Computed values

compound; symmetry; method; remark; result
Co3Al4; R3m; SevenNet-l3i5 (machine-learned potential); -; "shear modulus (Hill average) 42.21 GPa; Young's modulus (Hill average) 115.4 GPa; elastic constant C11 202.4 GPa; elastic constant C12 122.2 GPa; elastic constant C13 105.3 GPa; elastic constant C33 230.6 GPa"
ordered In0.5Ga0.5P0.5As0.5; P222_1, No. 17; PET-OMAD-S (machine-learned potential); -; "shear modulus (Hill average) 31.64 GPa; Young's modulus (Hill average) 81.47 GPa; Poisson's ratio (Hill average) 0.287; Vickers hardness (empirical estimate) 4.778 GPa; longitudinal speed of sound in a polycrystal 4.594 km/s; transverse speed of sound in a polycrystal 2.510 km/s"
Nb6AlSi2C3; Cmcm, No. 63; MACE-MPA-0 (machine-learned potential); -; "shear modulus (Hill average) 82.10 GPa; Young's modulus (Hill average) 212.3 GPa; highest zone-centre vibration of the computed cell 540.7 cm⁻¹; energy of mixing from Nb2AlC and Nb2SiC in the P63/mmc structure 19.95 meV/atom; Poisson's ratio (Hill average) 0.293; longitudinal speed of sound in a polycrystal 6.521 km/s"
Rb2TiBr2Cl4; I4/mmm, No. 139; DFT (PBEsol); -; "shear modulus (Hill average) 7.20 GPa; Young's modulus (Hill average) 18.38 GPa; highest zone-centre vibration of the computed cell 334.8 cm⁻¹; energy of mixing from Rb2TiBr6 and Rb2TiCl6 in the Fm-3m structure 2.371 meV/atom; Poisson's ratio (Hill average) 0.276; longitudinal speed of sound in a polycrystal 2.621 km/s"
Li2YLuF8; I-4, No. 82; WC; -; "shear modulus (Hill average) 27.04 GPa; Young's modulus (Hill average) 73.46 GPa; highest zone-centre vibration of the computed cell 490.0 cm⁻¹; Poisson's ratio (Hill average) 0.358; longitudinal speed of sound in a polycrystal 4.927 km/s; transverse speed of sound in a polycrystal 2.314 km/s"
ZrTaTiWC4; Cm, No. 8; PET-OMat-S (machine-learned potential); -; "shear modulus (Hill average) 178.4 GPa; Young's modulus (Hill average) 441.0 GPa; highest zone-centre vibration of the computed cell 705.8 cm⁻¹; energy of mixing from ZrTi2WC4 and ZrTa2WC4 in the C2/m structure -17.05 meV/atom; Poisson's ratio (Hill average) 0.236; longitudinal speed of sound in a polycrystal 7.094 km/s"
GaAlBP3; P1, No. 1; PET-OMat-S (machine-learned potential); -; "shear modulus (Hill average) 63.51 GPa; Young's modulus (Hill average) 156.8 GPa; Poisson's ratio (Hill average) 0.234; longitudinal speed of sound in a polycrystal 7.588 km/s; transverse speed of sound in a polycrystal 4.471 km/s; elastic Debye temperature 568.6 K"
InNiO3; R3c, No. 161; DFT (PBEsol); -; "shear modulus (Hill average) 67.18 GPa; Young's modulus (Hill average) 178.8 GPa; elastic constant C11 317.3 GPa; elastic constant C12 171.1 GPa; elastic constant C13 123.6 GPa; elastic constant C33 193.0 GPa"
Ba2Sc2O2Te3; C2/m; SevenNet-0 (machine-learned potential); -; "shear modulus (Hill average) 17.11 GPa; Young's modulus (Hill average) 44.04 GPa; highest zone-centre vibration of the computed cell 658.5 cm⁻¹; Poisson's ratio (Hill average) 0.287; longitudinal speed of sound in a polycrystal 3.280 km/s; transverse speed of sound in a polycrystal 1.794 km/s"
CaMgSbI; R-3m, No. 166; MACE-MPA-0+D3(BJ) (machine-learned potential); -; "shear modulus (Hill average) 10.83 GPa; Young's modulus (Hill average) 27.60 GPa; elastic constant C11 54.70 GPa; elastic constant C12 22.26 GPa; elastic constant C13 8.43 GPa; elastic constant C33 21.68 GPa"
Ag3AsO4; R3c, No. 161; MACE-MPA-0 (machine-learned potential); -; "shear modulus (Hill average) 11.34 GPa; Young's modulus (Hill average) 31.85 GPa; elastic constant C11 66.10 GPa; elastic constant C12 44.98 GPa; elastic constant C13 51.20 GPa; elastic constant C33 77.97 GPa"
NbW3Mo8; Cmmm; MACE-MPA-0 (machine-learned potential); -; "shear modulus (Hill average) 121.7 GPa; Young's modulus (Hill average) 324.0 GPa; Poisson's ratio (Hill average) 0.331"
ordered K0.5Na0.5Ta0.5Nb0.5S3; P1, No. 1; DFT (PBEsol); -; "shear modulus (Hill average) 14.74 GPa; Young's modulus (Hill average) 38.79 GPa; highest zone-centre vibration of the computed cell 450.9 cm⁻¹; energy of mixing from KNaNb2S6 and KNaTa2S6 in the Cm structure 0.373 meV/atom; longitudinal speed of sound in a polycrystal 3.718 km/s"
Sr2SeI2; C2/m, No. 12; PET-OMAD-S+D3(BJ) (machine-learned potential); -; "shear modulus (Hill average) 12.41 GPa; Young's modulus (Hill average) 31.87 GPa; Poisson's ratio (Hill average) 0.284"
W2Mo9; C2/m, No. 12; EAM (force field); -; "shear modulus (Hill average) 129.0 GPa; Young's modulus (Hill average) 335.9 GPa; Poisson's ratio (Hill average) 0.302; longitudinal speed of sound in a polycrystal 6.202 km/s; transverse speed of sound in a polycrystal 3.303 km/s; elastic Debye temperature 438.6 K"
MnPtS4; P2/m; r2SCAN+rVV10; -; "shear modulus (Hill average) 26.38 GPa; Young's modulus (Hill average) 65.06 GPa; largest spin moment on one atom 3.204 μB; Poisson's ratio (Hill average) 0.233"
K2TlPO4; Imm2, No. 44; DFT (PBEsol); -; "shear modulus (Hill average) 15.85 GPa; Young's modulus (Hill average) 41.07 GPa; Poisson's ratio (Hill average) 0.296; longitudinal speed of sound in a polycrystal 3.458 km/s; transverse speed of sound in a polycrystal 1.861 km/s"
ordered Mg2Si0.75Ge0.25; Pm-3m, No. 221; PET-OMat-S (machine-learned potential); -; "shear modulus (Hill average) 44.82 GPa; Young's modulus (Hill average) 108.3 GPa; highest zone-centre vibration of the computed cell 321.6 cm⁻¹; energy of mixing from Mg2Ge and Mg2Si in the Fm-3m structure -0.557 meV/atom; Poisson's ratio (Hill average) 0.208; longitudinal speed of sound in a polycrystal 7.346 km/s"
InGa4ScN6; Pmm2; MACE-MPA-0 (machine-learned potential); -; "shear modulus (Hill average) 68.97 GPa; Young's modulus (Hill average) 177.5 GPa; highest zone-centre vibration of the computed cell 668.5 cm⁻¹; energy of mixing from Ga5ScN6 and In5ScN6 in the Pmm2 structure 9.370 meV/atom; Poisson's ratio (Hill average) 0.287; longitudinal speed of sound in a polycrystal 6.375 km/s"
ordered ZnTe0.6Se0.4; C2, No. 5; PET-MAD-S 1.6 (machine-learned potential); -; "shear modulus (Hill average) 26.18 GPa; Young's modulus (Hill average) 67.14 GPa; highest zone-centre vibration of the computed cell 210.1 cm⁻¹; Poisson's ratio (Hill average) 0.282; longitudinal speed of sound in a polycrystal 3.950 km/s; transverse speed of sound in a polycrystal 2.176 km/s"
BaPd2Ga; P63/mmc; PET-OMat-S (machine-learned potential); -; "shear modulus (Hill average) 19.99 GPa; Young's modulus (Hill average) 52.97 GPa; elastic constant C11 101.8 GPa; elastic constant C12 51.39 GPa; elastic constant C13 24.71 GPa; elastic constant C33 68.06 GPa"
Mo8Co3Ir5; Fmm2, No. 42; SevenNet-0 (machine-learned potential); -; "shear modulus (Hill average) 43.32 GPa; Young's modulus (Hill average) 122.8 GPa; highest zone-centre vibration of the computed cell 200.0 cm⁻¹; energy of mixing from MoIr and MoCo in the Pmma structure 5.511 meV/atom; Poisson's ratio (Hill average) 0.417; longitudinal speed of sound in a polycrystal 4.692 km/s"
Y5GaSe4; I4/m, No. 87; PET-OMAD-S (machine-learned potential); -; "shear modulus (Hill average) 37.90 GPa; Young's modulus (Hill average) 97.13 GPa; elastic constant C11 155.7 GPa; elastic constant C12 42.16 GPa; elastic constant C13 21.73 GPa; elastic constant C33 184.3 GPa"
RbNaMgCdBi2; Pmm2; DFT (PBEsol); -; "shear modulus (Hill average) 8.97 GPa; Young's modulus (Hill average) 22.97 GPa; energy of mixing from RbNaMg2Bi2 and RbNaCd2Bi2 in the P4mm structure -8.559 meV/atom; Poisson's ratio (Hill average) 0.281; longitudinal speed of sound in a polycrystal 2.298 km/s; transverse speed of sound in a polycrystal 1.269 km/s"
Sn2Si4CGe5; R3, No. 146; GFN1-xTB (tight binding); -; "shear modulus (Hill average) 15.99 GPa; Young's modulus (Hill average) 44.81 GPa; elastic constant C11 113.4 GPa; elastic constant C12 53.49 GPa; elastic constant C13 52.71 GPa; elastic constant C33 136.7 GPa"
K2CdPbO4; P2/m, No. 10; DFT (PBEsol); -; "shear modulus (Hill average) 40.41 GPa; Young's modulus (Hill average) 104.3 GPa; Poisson's ratio (Hill average) 0.290; longitudinal speed of sound in a polycrystal 4.655 km/s; transverse speed of sound in a polycrystal 2.531 km/s; elastic Debye temperature 339.4 K"
Cs2MoOF5; I4mm, No. 107; DFT (PBEsol); -; "shear modulus (Hill average) 5.52 GPa; Young's modulus (Hill average) 14.71 GPa; elastic constant C11 23.08 GPa; elastic constant C12 11.09 GPa; elastic constant C13 10.79 GPa; elastic constant C33 20.49 GPa"
Zr5GaIn2; I4/mcm, No. 140; PET-OMat-S (machine-learned potential); -; "shear modulus (Hill average) 40.91 GPa; Young's modulus (Hill average) 108.0 GPa; elastic constant C11 175.3 GPa; elastic constant C12 74.12 GPa; elastic constant C13 54.28 GPa; elastic constant C33 181.8 GPa"
ordered NaInAs0.75P0.25; P1, No. 1; SevenNet-l3i5 (machine-learned potential); -; "shear modulus (Hill average) 9.82 GPa; Young's modulus (Hill average) 25.85 GPa; highest zone-centre vibration of the computed cell 226.4 cm⁻¹; energy of mixing from NaInP and NaInAs in the C2/m structure -2.021 meV/atom; Poisson's ratio (Hill average) 0.316; longitudinal speed of sound in a polycrystal 3.008 km/s"
Nb2CuAl3; P6_3/mmc, No. 194; PET-OMat-S (machine-learned potential); -; "shear modulus (Hill average) 99.02 GPa; Young's modulus (Hill average) 241.0 GPa; elastic constant C11 277.2 GPa; elastic constant C12 65.03 GPa; elastic constant C13 76.28 GPa; elastic constant C33 287.4 GPa"
FePd2Cu; P4/mmm, No. 123; SevenNet-0 (machine-learned potential); doubtful: it relaxed to a cell whose proportions differ from the given one's by over 8%; "shear modulus (Hill average) 30.22 GPa; Young's modulus (Hill average) 84.48 GPa; elastic constant C11 180.7 GPa; elastic constant C12 140.2 GPa; elastic constant C13 134.5 GPa; elastic constant C33 130.5 GPa"
Co8CuIrAl10; P2/m, No. 10; SevenNet-l3i5 (machine-learned potential); -; "shear modulus (Hill average) 73.60 GPa; Young's modulus (Hill average) 194.7 GPa; highest zone-centre vibration of the computed cell 373.3 cm⁻¹; energy of mixing from Co4CuAl5 and Co4IrAl5 in the R-3m structure -1.861 meV/atom; Poisson's ratio (Hill average) 0.323; longitudinal speed of sound in a polycrystal 6.390 km/s"